First-principles data

crystal & theory & remark & d(N_ads–Ti_surf), shortest [Å] & maximum C-N bond length within the adsorbate [Å] \\
\hline
Ti(N(CH$_3$)$_2$)2(HCl)N adsorbed on the N/Ti termination of TiN(100) & rev-vdW-DF2 & some starts fell apart, so it may be short-lived & 1.91 & 1.47 \\